trigonal Cd2MgAs2 (P-3m1) by r²SCAN => lattice parameter a 4.300 angstrom, c-axis lattice parameter 6.961 angstrom, volumetric mass density 5.943 g/cm^3, mean distance to the closest neighbouring atom 2.747 angstrom